Cs3PrDy2S6 (C2/m) / r²SCAN+rVV10 / minimum Dy–S interatomic distance 2.77 Å / minimum Pr–S interatomic distance 2.87 Å / minimum Cs–S interatomic distance 3.42 Å
SrAuNpTe3 (Cmcm) / r²SCAN+rVV10 / minimum Au–Te interatomic distance 2.76 Å / minimum Np–Te interatomic distance 3.16 Å / minimum Sr–Te interatomic distance 3.36 Å